Calculated properties

gaseous Ga(NH3)⁻ (triplet, in loosely held pieces, anion of: amminegallium) was studied in B2GP-PLYP-D3(BJ)//ωB97X-D3(BJ) (remark: the singlet is spin-contaminated, so the true gap is probably about twice this), where its ΔE(triplet → singlet) excluding zero-point energy equals 0.15 eV. gaseous Ir(OAc)2⁺ (triplet, cation of: bis(acetato)iridium) was studied in B2GP-PLYP-D3(BJ)//ωB97X-D3(BJ) (remark: the singlet is spin-contaminated, so the true gap is probably about twice this), where its ΔE(triplet → singlet) excluding zero-point energy equals 0.35 eV. gaseous Nb(NtBu)⁻ (triplet, anion of: (tert-butylimido)niobium) was studied in PBE0-D3(BJ)//ωB97X-D3(BJ) (remark: the singlet is spin-contaminated, so the true gap is probably about twice this), where its ΔE(triplet → singlet) excluding zero-point energy equals 0.37 eV. Within PBE0-D3(BJ)//ωB97X-D3(BJ), gaseous MoCpMe2⁻ (triplet, anion of: (cyclopentadienyl)dimethylmolybdenum) (remark: the singlet is spin-contaminated, so the true gap may differ much; a ground state's spin is unsure) is found to have a ΔE(triplet → singlet) excluding zero-point energy of 0.18 eV. gaseous MoO(NMe2)⁻ (triplet, anion of: (dimethylamido)oxomolybdenum) was studied in r2SCAN-D4//ωB97X-D3(BJ) (remark: the singlet is spin-contaminated, so the true gap is probably about twice this), where its ΔE(triplet → singlet) excluding zero-point energy equals 0.13 eV. gaseous TiOI⁻ (triplet, anion of: iodooxotitanium) was studied in PBE0-D3(BJ)//ωB97X-D3(BJ) (remark: the singlet is spin-contaminated, so the true gap is probably about twice this), where its ΔE(triplet → singlet) excluding zero-point energy equals 0.22 eV. Within B2GP-PLYP-D3(BJ)//ωB97X-D3(BJ), gaseous Rh(NH2)2⁻ (triplet, anion of: diamidorhodium) (remark: the singlet is spin-contaminated, so the true gap may differ much; a ground state's spin is unsure) is found to have a ΔE(triplet → singlet) excluding zero-point energy of 0.08 eV. Within B2GP-PLYP-D3(BJ)//ωB97X-D3(BJ), gaseous TaH4⁻ (triplet, anion of: tantalum tetrahydride) (remark: the singlet is spin-contaminated, so the true gap is probably about twice this) is found to have a ΔE(triplet → singlet) excluding zero-point energy of 0.31 eV. gaseous MoClBr4⁻ (triplet, anion of: tetrabromochloromolybdenum) was studied in PBE0-D3(BJ)//ωB97X-D3(BJ) (remark: the singlet is spin-contaminated, so the true gap is probably about twice this), where its ΔE(triplet → singlet) excluding zero-point energy equals 0.35 eV. Within B2GP-PLYP-D3(BJ)//ωB97X-D3(BJ), gaseous PdCp⁺ (triplet, cation of: (cyclopentadienyl)palladium) (remark: the singlet is spin-contaminated, so the true gap is probably about twice this) is found to have a ΔE(triplet → singlet) excluding zero-point energy of 0.18 eV. gaseous IrClBr⁻ (triplet, anion of: bromochloroiridium) was studied in r2SCAN-D4//ωB97X-D3(BJ) (remark: the singlet is spin-contaminated, so the true gap is probably about twice this), where its ΔE(triplet → singlet) excluding zero-point energy equals 0.43 eV. Within ωB97M-V//ωB97X-D3(BJ), gaseous MoCl4(PMe3) (name: tetrachloro(trimethylphosphine)molybdenum) (remark: the singlet is spin-contaminated, so the true gap is probably about twice this) is found to have a ΔE(triplet → singlet) excluding zero-point energy of 0.33 eV.